Simulation summary

formula & space group & case & functional & remark & surface energy [J/m2] & lab value \\
\hline
α-cristobalite SiO2 & P41212 & (001) surface, 5.3 Å film & DFT (LDA) & doubtful: it includes the strain energy of another functional's geometry & 2.27 & SiO2 (amorphous): mean surface energy 0.27 J/m² (surface enthalpy) \\
(010) IrPtSi$_{2}$ surface & Pmc2$_{1}$ & film thickness 6.1 Å & DFT (LDA) & doubtful: it includes the strain energy of another functional's geometry & 2.58 & - \\
LaH3 & Fm-3m & (110) surface, 11.7 Å film & DFT (PBE) & doubtful: it includes the strain energy of another functional's geometry & 0.69 & - \\
(0001) rhombohedral antimony surface & R$\bar{3}$m & film thickness 3.7 Å & DFT (PBEsol) & - & 0.26 & - \\
(110) Mn$_{2}$FeNi surface & P4/mmm & film thickness 4.0 Å & DFT (r2SCAN) & doubtful: it includes the strain energy of another functional's geometry & 1.84 & - \\
Ta3Ge5Si & C2 & (001) surface, 13.5 Å film & DFT (PBE) & - & 1.68 & - \\
(11$\bar{2}$0) CoCu surface & P$\bar{6}$m2 & film thickness 7.4 Å & SevenNet-0 (machine-learned potential) & - & 1.88 & - \\
(001) C11b niobium disilicide surface & I4/mmm & film thickness 4.1 Å & PET-OMat-S (machine-learned potential) & - & 1.80 & - \\
(101) BeTa$_{2}$ surface & I4/mcm & film thickness 3.8 Å & DFT (PBEsol) & - & 3.01 & - \\
(11$\bar{2}$0) CuPt-ordered GaAlAs$_{2}$ surface & - & film thickness 16.0 Å & BLYP & doubtful: it includes the strain energy of another functional's geometry & 0.55 & - \\
(11$\bar{2}$0) hcp zirconium surface & - & film thickness 8.1 Å & DFT (PBEsol) & doubtful: it includes the strain energy of another functional's geometry & 1.96 & Zr (α (hcp), P63/mmc): mean surface energy 1.9 J/m² \\
coloradoite (mercury telluride) & - & (110)-oriented surface, film thickness 13.8 Å & DFT (PBE) & doubtful: it includes the strain energy of another functional's geometry & 0.12 & - \\
(100) V$_{2}$Al$_{5}$ surface & P4/mbm & film thickness 13.4 Å & PET-MAD-S 1.6 (machine-learned potential) & - & 2.21 & - \\
(110) W$_{2}$MoSi$_{6}$ surface & Fmmm & film thickness 7.8 Å & PET-MAD-S 1.6 (machine-learned potential) & - & 2.52 & - \\
(11$\bar{2}$0) MoGeC$_{2}$ surface & P3m1 & film thickness 4.8 Å & PET-OMat-S (machine-learned potential) & - & 1.63 & - \\
TaMoC2 & P-6m2 & (11-20) surface, 7.4 Å film & PET-MAD-S 1.6 (machine-learned potential) & - & 3.27 & - \\
(100) Ga$_{3}$AsSb$_{2}$ surface & Imm2 & film thickness 6.4 Å & DFT (LDA) & - & 0.70 & - \\
awaruite (Ni$_{3}$Fe) & - & (111)-oriented surface, film thickness 8.2 Å & EAM (force field) & - & 1.74 & - \\
TiNbSi4 & Amm2 & (010) surface, 7.0 Å film & DFT (PBE) & doubtful: it includes the strain energy of another functional's geometry & 1.79 & - \\
(010) BaNCSCl surface & P2$_{1}$/m & film thickness 9.3 Å & DFT (r2SCAN) & - & 0.31 & - \\
(11$\bar{2}$0) antimony arsenide surface & R3m & film thickness 10.1 Å & DFT (PBE) & doubtful: it includes the strain energy of another functional's geometry & 0.36 & - \\
TlBiTe2 & R-3m & (10-10) surface, 4.0 Å film & DFT (PBE) & - & 0.32 & - \\
(10$\bar{1}$0) hexagonal Laves phase zirconium dialuminide surface & - & film thickness 13.7 Å & MS2 & doubtful: it includes the strain energy of another functional's geometry & 1.83 & - \\
CoNiGeSi & Pmc21 & (010) surface, 11.6 Å film & MACE-MPA-0 (machine-learned potential) & - & 2.07 & - \\